Relaxed structures from a DFT study of RuCp2 adsorbed on fluorinated bixbyite Y2O3(111), with 9.3 F per nm²

They can include metastable forms and reference structures, such as a clean host or a free molecule. Learned potentials proposed many of the starting structures, and made any amorphous part.

A slab (C10F18H10O63RuY48), relaxed in r2SCAN+rVV10 with the first 40 atoms held:
150
Lattice="14.9658 0 0 -7.4829 12.9608 0 0 0 29" pbc="T T F"
O -0.028 6.558 5
O -1.793 9.699 5
O 1.81 9.658 5.001
O 3.585 6.307 5.317
O -3.818 6.697 5.316
O 0.222 12.912 5.317
O 9.199 3.11 5.449
O 7.665 6.412 5.45
O 10.955 0.029 5.457
O 5.573 3.434 5.451
O 2.027 3.454 5.459
O 9.457 9.473 5.458
Y 7.277 2.026 5.811
Y 9.565 5.29 5.811
Y 5.596 5.64 5.811
Y -0.003 8.639 5.75
Y -1.866 5.791 5.893
Y 3.393 8.45 5.894
Y -1.538 11.675 5.894
Y 11.103 2.109 6.04
Y 3.754 2.286 6.041
Y 1.62 5.535 6.039
Y 7.582 8.562 6.041
Y -3.504 8.785 6.039
Y 1.873 11.597 6.039
Y 0.318 2.337 6.259
Y -5.621 11.512 6.259
Y 5.294 12.068 6.259
O 1.976 0.774 6.368
O 13.301 1.325 6.368
O 7.161 10.857 6.368
O 5.379 0.816 6.641
O 11.563 4.25 6.64
O 5.496 7.889 6.642
O -0.355 4.382 6.806
O 3.86 10.463 6.805
O -3.515 11.072 6.805
O -1.696 7.598 7.076
O 1.743 7.694 7.076
O -0.058 10.624 7.076
O 7.549 2.286 7.984
O 5.684 5.308 7.972
O 9.228 5.401 7.984
O 11.053 1.892 8.204
O 3.579 2.445 8.21
O 7.795 8.62 8.214
O 1.981 5.154 8.343
O -4.039 8.64 8.349
O 2.047 12.114 8.341
O 0.318 2.216 8.425
O -5.744 11.553 8.42
O 5.405 12.133 8.424
Y 2.065 0.864 8.841
Y 11.037 4.179 8.83
Y 5.821 7.448 8.822
Y 5.588 1.32 8.902
Y 13.175 1.358 8.858
Y 7.202 10.741 8.865
Y 0.006 4.377 9.003
Y -3.718 10.748 9.002
Y 3.691 10.785 8.994
Y 9.123 1.185 9.116
Y 3.94 4.466 9.121
Y 9.361 7.304 9.147
Y 7.487 4.313 9.156
Y 1.855 7.304 9.195
Y -2.105 7.695 9.194
Y 0.235 10.918 9.191
O -3.505 12.887 9.607
F -0.004 0.005 9.703
O 7.252 0.038 9.75
O -1.972 3.473 9.686
O -0.192 6.562 9.679
O 1.919 9.537 9.707
O 5.455 9.507 9.666
O -1.731 9.841 9.689
O 11.282 6.218 9.848
O 3.911 6.671 9.818
O 5.682 3.288 9.902
O 9.345 3.311 9.963
O 7.425 6.411 9.968
O 12.909 1.003 11.142
O 1.935 1.229 11.113
O 7.582 10.682 11.19
O 0.186 4.283 11.285
O -3.93 10.671 11.324
O 3.767 11.016 11.295
O 9.442 0.939 11.367
O 3.561 4.275 11.362
O 9.387 7.73 11.403
O 1.821 7.466 11.512
O -1.945 7.646 11.498
O 0.1 10.841 11.507
O 5.568 1.144 11.582
F 5.644 7.558 11.602
O 7.476 4.273 11.711
F 11.198 4.261 11.718
Y 3.728 0.013 11.801
Y 5.62 9.82 11.821
Y 0.005 0.131 11.912
Y -1.715 3.15 11.902
Y -0.071 6.47 11.931
Y -1.85 9.784 11.936
Y 7.406 0.019 11.975
Y 5.512 3.249 12.046
Y 3.643 6.409 12.012
Y -3.737 6.56 12.03
Y 1.911 9.698 11.954
Y 9.291 3.125 12.101
Y 7.553 6.431 12.095
Y 11.231 0.009 12.257
Y 1.761 3.142 12.31
Y 9.31 9.775 12.318
O -0.081 2.047 12.907
F -1.83 5.317 12.942
F 3.816 8.73 12.921
F -5.678 12.072 12.906
F -0.01 8.656 13.037
F -1.998 11.825 12.993
F 5.752 11.873 13.021
F 5.479 5.466 13.086
F 9.426 5.533 13.122
F 7.375 8.641 13.101
F 7.661 1.976 13.204
F 3.618 2.124 13.196
F 11.264 2.127 13.153
F 1.852 5.342 13.219
F -3.759 8.63 13.214
F 2.037 11.796 13.243
H 9.312 8.796 15.016
C 9.245 9.857 15.218
H 7.032 10.231 15.295
H -3.567 10.474 15.381
C 8.035 10.612 15.405
C -4.61 10.74 15.453
C -6.562 11.947 15.748
C -5.137 12.024 15.779
H -7.244 12.763 15.932
H -4.558 12.91 15.987
Ru -5.802 10.572 17.263
H 9.226 7.896 18.437
C 9.195 8.94 18.707
H 7 9.367 18.818
H -3.605 9.488 18.851
C 8.016 9.72 18.907
C -4.639 9.784 18.926
C 8.418 11.048 19.249
C -5.119 11.087 19.261
H -4.511 11.949 19.485
H 7.758 11.874 19.463

A slab (C10F18H10O63RuY48), relaxed in r2SCAN+rVV10 with the first 40 atoms held:
150
Lattice="14.9658 0 0 -7.4829 12.9608 0 0 0 29" pbc="T T F"
O -0.028 6.558 5
O -1.793 9.699 5
O 1.81 9.658 5.001
O 3.585 6.307 5.317
O -3.818 6.697 5.316
O 0.222 12.912 5.317
O 9.199 3.11 5.449
O 7.665 6.412 5.45
O 10.955 0.029 5.457
O 5.573 3.434 5.451
O 2.027 3.454 5.459
O 9.457 9.473 5.458
Y 7.277 2.026 5.811
Y 9.565 5.29 5.811
Y 5.596 5.64 5.811
Y -0.003 8.639 5.75
Y -1.866 5.791 5.893
Y 3.393 8.45 5.894
Y -1.538 11.675 5.894
Y 11.103 2.109 6.04
Y 3.754 2.286 6.041
Y 1.62 5.535 6.039
Y 7.582 8.562 6.041
Y -3.504 8.785 6.039
Y 1.873 11.597 6.039
Y 0.318 2.337 6.259
Y -5.621 11.512 6.259
Y 5.294 12.068 6.259
O 1.976 0.774 6.368
O 13.301 1.325 6.368
O 7.161 10.857 6.368
O 5.379 0.816 6.641
O 11.563 4.25 6.64
O 5.496 7.889 6.642
O -0.355 4.382 6.806
O 3.86 10.463 6.805
O -3.515 11.072 6.805
O -1.696 7.598 7.076
O 1.743 7.694 7.076
O -0.058 10.624 7.076
O 7.551 2.281 7.985
O 5.681 5.307 7.972
O 9.225 5.394 7.981
O 11.059 1.892 8.206
O 3.578 2.444 8.213
O 7.792 8.616 8.212
O 1.983 5.157 8.347
O -4.044 8.646 8.349
O 2.047 12.114 8.339
O 0.323 2.216 8.429
O -5.743 11.559 8.419
O 5.407 12.133 8.425
Y 2.067 0.862 8.849
Y 11.04 4.178 8.832
Y 5.82 7.449 8.819
Y 5.594 1.317 8.901
Y 13.177 1.354 8.867
Y 7.202 10.739 8.859
Y 0.007 4.379 9.002
Y -3.713 10.757 8.996
Y 3.691 10.795 9.002
Y 9.133 1.184 9.125
Y 3.941 4.465 9.123
Y 9.359 7.296 9.132
Y 7.484 4.308 9.152
Y 1.857 7.304 9.196
Y -2.107 7.701 9.192
Y 0.234 10.92 9.189
O -3.498 12.894 9.617
F -0.003 0.007 9.712
O -1.966 3.47 9.682
O -0.195 6.567 9.683
O 1.921 9.538 9.705
O 5.446 9.507 9.668
O -1.735 9.843 9.684
O 7.262 0.042 9.759
O 11.286 6.225 9.834
O 3.918 6.674 9.828
O 5.681 3.282 9.904
O 9.341 3.312 9.955
O 7.417 6.406 9.969
O 1.942 1.198 11.143
O 7.603 10.658 11.144
O 12.912 1.003 11.161
O 0.191 4.287 11.283
O -3.926 10.687 11.316
O 3.757 11.022 11.322
O 9.474 0.94 11.376
O 3.558 4.273 11.362
O 9.381 7.708 11.381
O 1.819 7.46 11.511
O -1.958 7.653 11.51
O 0.086 10.826 11.488
O 5.582 1.138 11.605
F 5.664 7.564 11.642
O 7.474 4.269 11.715
F 11.2 4.282 11.664
Y 3.747 0.011 11.817
Y 5.624 9.821 11.821
Y 0.015 0.132 11.923
Y -1.72 3.151 11.895
Y -0.075 6.471 11.931
Y 1.903 9.698 11.947
Y -1.849 9.793 11.935
Y 7.438 0.007 11.987
Y 5.51 3.246 12.048
Y 3.644 6.409 12.017
Y -3.743 6.559 12.023
Y 9.303 3.127 12.092
Y 7.557 6.418 12.097
Y 9.308 9.754 12.245
Y 11.25 0.005 12.326
Y 1.761 3.146 12.315
O -0.079 2.055 12.912
F -1.838 5.315 12.941
F 3.808 8.726 12.921
F 5.817 11.836 12.922
F -0.008 8.656 13.037
F -1.99 11.818 12.998
F -5.711 11.992 13.028
F 11.275 2.208 13.113
F 5.478 5.459 13.089
F 9.435 5.514 13.111
F 7.432 8.693 13.14
F 7.704 1.965 13.219
F 3.622 2.133 13.196
F 1.855 5.34 13.225
F -3.834 8.653 13.229
F 1.92 11.817 13.199
H 10.47 0.555 15.031
C 11.396 0.035 15.241
H 12.942 1.67 15.201
C 12.696 0.635 15.378
H 3.237 10.875 15.52
C 4.039 11.596 15.543
C 6.128 12.569 15.758
C 5.407 11.341 15.86
H 7.187 12.701 15.92
H 5.826 10.38 16.118
Ru 4.592 12.773 17.29
H 9.844 1.321 18.42
C 10.733 0.781 18.706
H 12.315 2.366 18.684
C 12.042 1.335 18.845
H 2.5 11.652 18.997
C 3.324 12.348 19.01
C 12.927 0.282 19.233
C 4.68 12.039 19.335
H 13.985 0.379 19.419
H 5.06 11.069 19.613

A slab (C10F18H10O63RuY48), relaxed in r2SCAN+rVV10 with the first 40 atoms held:
150
Lattice="14.9658 0 0 -7.4829 12.9608 0 0 0 29" pbc="T T F"
O -0.028 6.558 5
O -1.793 9.699 5
O 1.81 9.658 5.001
O 3.585 6.307 5.317
O -3.818 6.697 5.316
O 0.222 12.912 5.317
O 9.199 3.11 5.449
O 7.665 6.412 5.45
O 10.955 0.029 5.457
O 5.573 3.434 5.451
O 2.027 3.454 5.459
O 9.457 9.473 5.458
Y 7.277 2.026 5.811
Y 9.565 5.29 5.811
Y 5.596 5.64 5.811
Y -0.003 8.639 5.75
Y -1.866 5.791 5.893
Y 3.393 8.45 5.894
Y -1.538 11.675 5.894
Y 11.103 2.109 6.04
Y 3.754 2.286 6.041
Y 1.62 5.535 6.039
Y 7.582 8.562 6.041
Y -3.504 8.785 6.039
Y 1.873 11.597 6.039
Y 0.318 2.337 6.259
Y -5.621 11.512 6.259
Y 5.294 12.068 6.259
O 1.976 0.774 6.368
O 13.301 1.325 6.368
O 7.161 10.857 6.368
O 5.379 0.816 6.641
O 11.563 4.25 6.64
O 5.496 7.889 6.642
O -0.355 4.382 6.806
O 3.86 10.463 6.805
O -3.515 11.072 6.805
O -1.696 7.598 7.076
O 1.743 7.694 7.076
O -0.058 10.624 7.076
O 7.546 2.286 7.983
O 5.684 5.31 7.972
O 9.225 5.398 7.986
O 11.054 1.892 8.205
O 3.575 2.444 8.209
O 7.796 8.616 8.215
O 1.982 5.162 8.342
O 2.05 12.113 8.342
O 0.327 2.218 8.425
O -4.043 8.644 8.355
O -5.742 11.554 8.42
O 5.407 12.13 8.423
Y 2.066 0.861 8.849
Y 11.039 4.173 8.838
Y 5.827 7.446 8.823
Y 5.588 1.318 8.897
Y 13.181 1.356 8.857
Y 7.2 10.742 8.861
Y 0.007 4.379 9.001
Y -3.711 10.756 8.996
Y 3.693 10.783 8.997
Y 9.123 1.188 9.116
Y 3.937 4.467 9.114
Y 9.355 7.294 9.145
Y 7.479 4.313 9.161
Y 1.856 7.307 9.196
Y -2.104 7.703 9.193
Y 0.238 10.922 9.191
O -3.502 12.893 9.614
F -0.002 0.011 9.703
O -1.96 3.466 9.67
O -0.194 6.566 9.684
O 1.92 9.538 9.708
O 5.457 9.499 9.677
O -1.727 9.846 9.69
O 7.253 0.041 9.752
O 11.287 6.223 9.841
O 3.921 6.679 9.828
O 5.672 3.283 9.896
O 9.333 3.315 9.96
O 7.417 6.407 9.989
O 12.916 0.999 11.142
O 1.936 1.191 11.142
O 7.589 10.697 11.157
O 0.184 4.285 11.285
O 3.536 4.269 11.342
O -3.924 10.685 11.312
O 3.769 11.017 11.299
O 9.452 0.939 11.359
O 9.377 7.709 11.402
O 1.816 7.464 11.511
O -1.952 7.658 11.508
O 0.103 10.843 11.506
O 5.572 1.137 11.597
F 11.234 4.23 11.643
O 7.449 4.262 11.717
F 5.67 7.556 11.687
Y 3.738 0.006 11.815
Y 5.629 9.826 11.832
Y 0.011 0.122 11.92
Y -1.71 3.144 11.894
Y -0.073 6.471 11.932
Y -1.841 9.794 11.939
Y 7.42 0.022 11.98
Y 5.488 3.246 12.038
Y 3.637 6.404 12.011
Y -3.73 6.549 12.018
Y 1.913 9.699 11.954
Y 9.294 3.139 12.102
Y 7.565 6.399 12.136
Y 9.31 9.759 12.247
Y 11.232 0.013 12.256
Y 1.755 3.14 12.315
O -0.079 2.045 12.904
F -1.845 5.319 12.938
F 3.809 8.731 12.92
F 9.479 5.427 12.977
F -0.008 8.659 13.036
F -1.994 11.822 12.994
F 5.762 11.87 13.014
F -5.7 11.994 13.024
F 5.416 5.416 13.09
F 7.41 8.775 13.134
F 7.694 1.966 13.219
F 3.62 2.139 13.194
F 11.263 2.137 13.151
F 1.849 5.34 13.22
F -3.829 8.661 13.233
F 2.027 11.808 13.237
H 6.552 6.961 14.908
H 6.792 4.285 15.226
C 7.447 6.433 15.204
C 7.568 5.015 15.394
C 8.705 7.031 15.548
H 8.936 8.085 15.51
C 8.895 4.746 15.851
C 9.594 5.988 15.946
H 9.3 3.771 16.079
H 10.62 6.116 16.257
Ru 7.88 6.026 17.293
H 5.504 7.412 18.279
H 5.601 4.734 18.581
C 6.355 6.842 18.618
C 6.407 5.424 18.778
C 7.628 7.375 18.986
H 7.906 8.418 18.977
C 7.713 5.08 19.244
C 8.468 6.286 19.372
H 8.066 4.085 19.464
H 9.491 6.363 19.706

A slab (C10F18H10O63RuY48), relaxed in r2SCAN+rVV10 with the first 40 atoms held:
150
Lattice="14.9658 0 0 -7.4829 12.9608 0 0 0 29" pbc="T T F"
O -0.028 6.558 5
O -1.793 9.699 5
O 1.81 9.658 5.001
O 3.585 6.307 5.317
O -3.818 6.697 5.316
O 0.222 12.912 5.317
O 9.199 3.11 5.449
O 7.665 6.412 5.45
O 10.955 0.029 5.457
O 5.573 3.434 5.451
O 2.027 3.454 5.459
O 9.457 9.473 5.458
Y 7.277 2.026 5.811
Y 9.565 5.29 5.811
Y 5.596 5.64 5.811
Y -0.003 8.639 5.75
Y -1.866 5.791 5.893
Y 3.393 8.45 5.894
Y -1.538 11.675 5.894
Y 11.103 2.109 6.04
Y 3.754 2.286 6.041
Y 1.62 5.535 6.039
Y 7.582 8.562 6.041
Y -3.504 8.785 6.039
Y 1.873 11.597 6.039
Y 0.318 2.337 6.259
Y -5.621 11.512 6.259
Y 5.294 12.068 6.259
O 1.976 0.774 6.368
O 13.301 1.325 6.368
O 7.161 10.857 6.368
O 5.379 0.816 6.641
O 11.563 4.25 6.64
O 5.496 7.889 6.642
O -0.355 4.382 6.806
O 3.86 10.463 6.805
O -3.515 11.072 6.805
O -1.696 7.598 7.076
O 1.743 7.694 7.076
O -0.058 10.624 7.076
O 7.551 2.281 7.985
O 5.68 5.307 7.972
O 9.225 5.395 7.981
O 11.058 1.891 8.205
O 3.578 2.444 8.213
O 7.792 8.616 8.212
O 1.983 5.158 8.346
O -4.044 8.646 8.348
O 2.047 12.114 8.338
O 0.323 2.215 8.429
O -5.744 11.559 8.419
O 5.408 12.133 8.425
Y 11.039 4.178 8.832
Y 5.819 7.449 8.82
Y 2.067 0.862 8.85
Y 5.595 1.317 8.902
Y 13.177 1.353 8.867
Y 7.202 10.739 8.86
Y 0.007 4.378 9.002
Y -3.714 10.756 8.996
Y 3.69 10.795 9.002
Y 9.133 1.183 9.125
Y 3.94 4.465 9.123
Y 9.359 7.296 9.132
Y 7.484 4.308 9.152
Y 1.856 7.304 9.196
Y -2.107 7.7 9.192
Y 0.233 10.92 9.189
O -3.498 12.894 9.617
F -0.003 0.006 9.713
O -1.967 3.47 9.681
O -0.195 6.566 9.683
O 1.921 9.538 9.705
O 5.445 9.507 9.67
O -1.736 9.843 9.683
O 7.263 0.042 9.76
O 11.286 6.226 9.834
O 3.918 6.673 9.829
O 5.68 3.282 9.903
O 9.34 3.311 9.954
O 7.417 6.406 9.968
O 1.941 1.199 11.144
O 7.603 10.657 11.145
O 12.911 1.002 11.159
O 0.191 4.286 11.284
O -3.928 10.686 11.315
O 3.755 11.022 11.326
O 9.476 0.942 11.375
O 3.559 4.273 11.363
O 9.381 7.707 11.38
O 1.818 7.46 11.511
O -1.958 7.653 11.51
O 0.084 10.825 11.486
O 5.583 1.137 11.606
F 5.663 7.564 11.642
O 7.474 4.268 11.713
F 11.198 4.282 11.661
Y 3.747 0.011 11.818
Y 5.623 9.82 11.823
Y 0.015 0.13 11.923
Y -1.721 3.15 11.895
Y -0.075 6.47 11.931
Y 1.901 9.696 11.945
Y -1.85 9.792 11.934
Y 7.439 0.006 11.989
Y 5.511 3.245 12.048
Y 3.643 6.409 12.017
Y -3.743 6.558 12.023
Y 9.304 3.127 12.091
Y 7.557 6.417 12.097
Y 9.308 9.753 12.246
Y 11.249 0.006 12.327
Y 1.761 3.145 12.317
O -0.081 2.053 12.912
F -1.84 5.314 12.939
F 3.806 8.725 12.92
F 5.817 11.836 12.925
F -0.008 8.656 13.037
F -1.991 11.816 12.997
F -5.71 11.992 13.028
F 11.281 2.209 13.114
F 5.478 5.458 13.089
F 9.434 5.513 13.111
F 7.432 8.691 13.141
F 7.707 1.965 13.22
F 3.622 2.131 13.196
F 1.854 5.341 13.225
F -3.834 8.653 13.229
F 1.906 11.825 13.193
H 10.502 0.628 15.009
C 11.384 0.042 15.232
H 13.038 1.569 15.257
C 12.717 0.551 15.414
H 3.075 10.93 15.458
C 3.923 11.593 15.513
C 6.066 12.419 15.801
C 5.262 11.24 15.862
H 7.126 12.475 15.994
H 5.607 10.25 16.115
Ru 4.502 12.703 17.293
H 9.985 1.576 18.369
C 10.75 0.88 18.678
H 12.578 2.167 18.806
H 2.154 11.905 18.838
C 12.124 1.194 18.909
C 3.083 12.446 18.925
C 4.346 11.897 19.308
C 5.308 12.954 19.297
H 6.355 12.86 19.542
H 4.537 10.867 19.562

A slab (C10F18H10O63RuY48), relaxed in r2SCAN+rVV10 with the first 40 atoms held:
150
Lattice="14.9658 0 0 -7.4829 12.9608 0 0 0 29" pbc="T T F"
O -0.028 6.558 5
O -1.793 9.699 5
O 1.81 9.658 5.001
O 3.585 6.307 5.317
O -3.818 6.697 5.316
O 0.222 12.912 5.317
O 9.199 3.11 5.449
O 7.665 6.412 5.45
O 10.955 0.029 5.457
O 5.573 3.434 5.451
O 2.027 3.454 5.459
O 9.457 9.473 5.458
Y 7.277 2.026 5.811
Y 9.565 5.29 5.811
Y 5.596 5.64 5.811
Y -0.003 8.639 5.75
Y -1.866 5.791 5.893
Y 3.393 8.45 5.894
Y -1.538 11.675 5.894
Y 11.103 2.109 6.04
Y 3.754 2.286 6.041
Y 1.62 5.535 6.039
Y 7.582 8.562 6.041
Y -3.504 8.785 6.039
Y 1.873 11.597 6.039
Y 0.318 2.337 6.259
Y -5.621 11.512 6.259
Y 5.294 12.068 6.259
O 1.976 0.774 6.368
O 13.301 1.325 6.368
O 7.161 10.857 6.368
O 5.379 0.816 6.641
O 11.563 4.25 6.64
O 5.496 7.889 6.642
O -0.355 4.382 6.806
O 3.86 10.463 6.805
O -3.515 11.072 6.805
O -1.696 7.598 7.076
O 1.743 7.694 7.076
O -0.058 10.624 7.076
O 7.551 2.281 7.985
O 5.681 5.307 7.972
O 9.225 5.394 7.981
O 11.059 1.892 8.206
O 3.578 2.444 8.213
O 7.792 8.616 8.212
O 1.983 5.157 8.347
O -4.044 8.646 8.349
O 2.047 12.114 8.339
O 0.323 2.216 8.429
O -5.743 11.559 8.419
O 5.407 12.133 8.425
Y 2.067 0.862 8.849
Y 11.04 4.177 8.832
Y 5.82 7.449 8.819
Y 5.594 1.317 8.901
Y 13.177 1.354 8.867
Y 7.202 10.739 8.858
Y 0.007 4.378 9.002
Y -3.713 10.756 8.996
Y 3.69 10.795 9.002
Y 9.133 1.184 9.125
Y 3.941 4.465 9.123
Y 9.359 7.295 9.132
Y 7.485 4.308 9.153
Y 1.857 7.304 9.196
Y -2.107 7.7 9.192
Y 0.234 10.92 9.189
O -3.498 12.893 9.616
F -0.003 0.007 9.712
O -1.966 3.47 9.682
O -0.195 6.566 9.683
O 1.921 9.538 9.705
O 5.445 9.506 9.668
O -1.736 9.843 9.684
O 7.262 0.042 9.759
O 11.286 6.225 9.835
O 3.918 6.673 9.828
O 5.681 3.282 9.904
O 9.341 3.312 9.955
O 7.417 6.406 9.969
O 1.942 1.198 11.143
O 7.603 10.657 11.143
O 12.911 1.004 11.161
O 0.191 4.287 11.284
O -3.927 10.687 11.316
O 3.756 11.021 11.323
O 9.474 0.94 11.376
O 3.559 4.273 11.362
O 9.381 7.707 11.381
O 1.819 7.46 11.511
O -1.958 7.653 11.51
O 0.086 10.826 11.488
O 5.582 1.137 11.605
F 5.664 7.564 11.642
O 7.475 4.269 11.715
F 11.2 4.281 11.665
Y 3.746 0.011 11.817
Y 5.623 9.82 11.821
Y 0.015 0.131 11.922
Y -1.72 3.151 11.896
Y -0.075 6.471 11.931
Y 1.903 9.697 11.946
Y -1.849 9.792 11.935
Y 7.438 0.007 11.987
Y 5.511 3.245 12.048
Y 3.644 6.408 12.017
Y -3.742 6.558 12.024
Y 9.303 3.127 12.093
Y 7.557 6.417 12.097
Y 9.308 9.754 12.245
Y 11.249 0.005 12.326
Y 1.761 3.146 12.315
O -0.079 2.054 12.912
F -1.838 5.315 12.941
F 3.808 8.726 12.921
F 5.817 11.836 12.918
F -0.008 8.655 13.037
F -1.99 11.818 12.998
F -5.711 11.992 13.028
F 11.275 2.206 13.116
F 5.478 5.458 13.089
F 9.435 5.513 13.112
F 7.432 8.693 13.141
F 7.703 1.965 13.219
F 3.622 2.133 13.196
F 1.855 5.34 13.225
F -3.834 8.653 13.229
F 1.918 11.818 13.198
H 10.477 0.554 15.039
C 11.397 0.021 15.244
H 12.963 1.637 15.217
C 12.704 0.604 15.385
H 3.212 10.866 15.503
C 4.023 11.578 15.533
C 5.388 11.302 15.846
C 6.123 12.523 15.754
H 7.184 12.64 15.916
H 5.795 10.334 16.094
Ru 4.592 12.73 17.29
H 9.811 1.207 18.448
C 10.72 0.694 18.723
H 12.252 2.327 18.686
C 12.013 1.287 18.848
H 2.554 11.543 19.018
C 3.357 12.264 19.023
C 12.934 0.262 19.225
C 4.725 11.996 19.332
H 13.99 0.392 19.399
H 5.139 11.037 19.604

A slab (C10F18H10O63RuY48), relaxed in r2SCAN+rVV10 with the first 40 atoms held:
150
Lattice="14.9658 0 0 -7.4829 12.9608 0 0 0 29" pbc="T T F"
O -0.028 6.558 5
O -1.793 9.699 5
O 1.81 9.658 5.001
O 3.585 6.307 5.317
O -3.818 6.697 5.316
O 0.222 12.912 5.317
O 9.199 3.11 5.449
O 7.665 6.412 5.45
O 10.955 0.029 5.457
O 5.573 3.434 5.451
O 2.027 3.454 5.459
O 9.457 9.473 5.458
Y 7.277 2.026 5.811
Y 9.565 5.29 5.811
Y 5.596 5.64 5.811
Y -0.003 8.639 5.75
Y -1.866 5.791 5.893
Y 3.393 8.45 5.894
Y -1.538 11.675 5.894
Y 11.103 2.109 6.04
Y 3.754 2.286 6.041
Y 1.62 5.535 6.039
Y 7.582 8.562 6.041
Y -3.504 8.785 6.039
Y 1.873 11.597 6.039
Y 0.318 2.337 6.259
Y -5.621 11.512 6.259
Y 5.294 12.068 6.259
O 1.976 0.774 6.368
O 13.301 1.325 6.368
O 7.161 10.857 6.368
O 5.379 0.816 6.641
O 11.563 4.25 6.64
O 5.496 7.889 6.642
O -0.355 4.382 6.806
O 3.86 10.463 6.805
O -3.515 11.072 6.805
O -1.696 7.598 7.076
O 1.743 7.694 7.076
O -0.058 10.624 7.076
O 7.549 2.286 7.984
O 5.686 5.309 7.972
O 9.229 5.401 7.984
O 11.054 1.892 8.204
O 3.579 2.445 8.211
O 7.796 8.621 8.216
O 1.98 5.153 8.343
O 2.048 12.113 8.342
O 0.32 2.217 8.425
O -4.039 8.641 8.35
O -5.744 11.555 8.42
O 5.405 12.133 8.424
Y 2.066 0.863 8.841
Y 11.039 4.178 8.83
Y 5.821 7.449 8.824
Y 5.587 1.32 8.901
Y 13.177 1.358 8.857
Y 7.203 10.744 8.866
Y 0.005 4.377 9.002
Y -3.721 10.75 9.004
Y 3.691 10.784 8.994
Y 9.124 1.186 9.115
Y 3.94 4.467 9.118
Y 9.363 7.302 9.144
Y 7.487 4.313 9.155
Y 1.853 7.304 9.193
Y -2.105 7.697 9.194
Y 0.233 10.918 9.192
O -3.504 12.889 9.608
F -0.004 0.008 9.698
O -1.971 3.471 9.687
O -0.193 6.562 9.68
O 1.917 9.537 9.707
O 5.46 9.511 9.67
O -1.735 9.844 9.694
O 7.252 0.039 9.75
O 11.285 6.217 9.847
O 3.907 6.671 9.811
O 5.682 3.288 9.901
O 9.346 3.312 9.962
O 7.428 6.411 9.968
O 12.914 1.002 11.142
O 1.933 1.217 11.119
O 7.59 10.706 11.195
O 0.186 4.284 11.284
O -3.945 10.679 11.328
O 3.766 11.016 11.295
O 9.444 0.939 11.366
O 3.559 4.275 11.358
O 9.393 7.726 11.404
O 1.821 7.465 11.511
O -1.945 7.645 11.498
O 0.099 10.841 11.509
O 5.568 1.143 11.582
F 5.632 7.549 11.587
O 7.475 4.272 11.712
F 11.2 4.261 11.717
Y 3.729 0.014 11.804
Y 5.624 9.82 11.826
Y 0.01 0.129 11.908
Y -1.714 3.149 11.903
Y -0.071 6.47 11.931
Y -1.855 9.784 11.94
Y 7.408 0.019 11.975
Y 5.511 3.249 12.044
Y 3.643 6.408 12.008
Y -3.735 6.559 12.028
Y 1.91 9.698 11.953
Y 9.291 3.126 12.1
Y 7.551 6.432 12.094
Y 11.233 0.008 12.256
Y 1.76 3.143 12.31
Y 9.301 9.762 12.32
O -0.08 2.048 12.907
F -1.83 5.319 12.945
F 3.818 8.73 12.921
F 7.357 8.649 13.024
F -0.01 8.655 13.036
F -2.004 11.825 12.992
F 5.751 11.878 13.024
F -5.67 12.079 12.988
F 11.267 2.128 13.15
F 5.48 5.469 13.089
F 9.427 5.528 13.121
F 7.663 1.977 13.203
F 3.621 2.131 13.189
F 1.853 5.341 13.219
F -3.746 8.649 13.211
F 2.036 11.8 13.243
H -4.68 10.431 14.953
C -5.634 9.995 15.221
H 7.935 11.755 15.197
C 8.091 10.704 15.385
H 9.843 7.835 15.556
C 9.105 8.622 15.583
C 7.111 9.77 15.836
C 7.735 8.492 15.96
H 6.075 9.992 16.039
H 7.248 7.58 16.271
Ru 8.722 9.898 17.301
H -3.828 11.206 18.296
C -4.757 10.773 18.633
H -6.166 12.512 18.599
C -5.996 11.465 18.792
H -4.216 8.629 18.981
C -4.963 9.407 18.994
C 7.996 10.526 19.251
C 8.635 9.253 19.376
H 6.961 10.739 19.467
H 8.168 8.338 19.704
